{"compound": "monoclinic CoC6O2N6H8", "space_group": "C2/m", "method": "r2SCAN+rVV10", "number of electrons in occupied 3d states per Co atom": 7.2, "mean energy of the filled cobalt 3d states measured from the valence band edge [eV]": -2.08, "number of electrons in occupied 2p states per C atom": 2.2, "mean energy of the filled carbon 2p states measured from the valence band edge [eV]": -5.60, "number of electrons in occupied 2p states per O atom": 4.5, "mean energy of the filled oxygen 2p states measured from the valence band edge [eV]": -5.28}
{"compound": "SrHfS3", "space_group": "R3c", "method": "DFT-r2SCAN", "closest Hf–S contact distance [Å]": 2.50, "closest Sr–S contact distance [Å]": 2.96}
{"compound": "triclinic LiH2C5O4", "space_group": "P-1", "method": "DFT-r2SCAN", "electron effective mass mn* (density of states) [m₀]": 7.8, "conduction band effective density of states Nc at 300 K [per cm³]": 5.5e+20, "energy separation to the next conduction band [eV]": 0.81, "hole effective mass mh* [m₀]": 7.5, "effective hole mass for density of states calculations [m₀]": 6.8, "Nv at 300 K [per cm³]": 4.4e+20}
{"compound": "Fe2RhPd2", "space_group": "C2/m", "method": "DFT-r2SCAN", "Fe 3d contribution to N(EF) in states per eV per Fe atom": 0.67, "Rh 4d contribution to N(EF) in states per eV per Rh atom": 0.49, "Pd 4d contribution to N(EF) in states per eV per Pd atom": 0.25}
{"compound": "orthorhombic scandium orthoniobate", "space_group": "Cmmm", "method": "r2SCAN shifted to the HSE06 gap", "n(0)": 2.21, "high-frequency dielectric constant ε∞": 4.87, "optical constant n at 589 nm": 2.28, "long-wavelength birefringence": 0.269, "refractive-index anisotropy at 589 nm": 0.305, "Abbe number Vd": 24}
{"compound": "orthorhombic Y5Sn13", "space_group": "Immm", "method": "DFT-r2SCAN", "DOS at the Fermi level (SOC included) [per eV per atom]": 0.36}
{"compound": "tetragonal BiGa2Se4", "space_group": "P4/nnc", "method": "r2SCAN+rVV10", "electron effective mass mn* (density of states) [m₀]": 3.4, "conduction band effective density of states Nc at 300 K [per cm³]": 1.5e+20, "energy separation to the next conduction band [eV]": 0.00, "hole effective mass mh* [m₀]": 0.97, "effective hole mass for density of states calculations [m₀]": 1.8, "Nv at 300 K [per cm³]": 6.1e+19}
{"compound": "triclinic RbLaGe2Cl8", "space_group": "P-1", "method": "r2SCAN+rVV10", "E_form [eV/atom]": -1.7}
{"compound": "C7H6ClN3", "space_group": "P21/c", "method": "r2SCAN+rVV10 shifted to the HSE06 gap", "n(0)": 1.84, "high-frequency dielectric constant ε∞": 3.38, "optical constant n at 589 nm": 1.90, "long-wavelength birefringence": 0.330, "refractive-index anisotropy at 589 nm": 0.380, "Abbe number Vd": 19}
{"compound": "monoclinic Ba3SrLa2Te6", "space_group": "C2/m", "method": "r2SCAN+rVV10", "free-carrier plasma frequency [eV]": 2.98, "√⟨v_F²⟩ [×10⁵ m/s]": 5.85, "ρ0λ product [×10⁻¹⁶ Ω m²]": 33.2, "lowest plasma frequency ωp [eV]": 2.80, "largest principal value of ωp [eV]": 3.06, "figure of merit ρλ along the optimal transport axis [×10⁻¹⁶ Ω m²]": 31.3}
{"compound": "monoclinic NaAlF5", "space_group": "C2/c", "method": "DFT-r2SCAN", "mh* (∥ c) [m₀]": 4.3, "hole effective mass along a* [m₀]": 17, "mh* along b [m₀]": 19}
{"compound": "rhombohedral K8AuI4Br3", "space_group": "R-3m", "method": "r2SCAN+rVV10", "average K Bader charge [e]": 0.83, "average Au Bader charge [e]": -0.81, "average I Bader charge [e]": -0.82, "average Br Bader charge [e]": -0.85}
{"compound": "triclinic ReHCl6", "space_group": "P-1", "method": "r2SCAN+rVV10", "average Re Bader charge [e]": 1.98, "average H Bader charge [e]": 0.42, "average Cl Bader charge [e]": -0.40}
{"compound": "SrRh2Al2", "space_group": "P4/nmm", "method": "DFT-r2SCAN", "worst-axis ρ0λ [×10⁻¹⁶ Ω m²]": 47.6}
{"compound": "KTlPu2Br8", "space_group": "P2/m", "method": "DFT-HSE06", "computed smallest valence-to-conduction band separation at the same k-point [eV]": 3.15}
{"compound": "BiCl3", "space_group": "P-31m", "method": "r2SCAN+rVV10", "mean Bader atomic volume of bismuth [Å3]": 20.3, "mean Bader atomic volume of chlorine [Å3]": 33.6}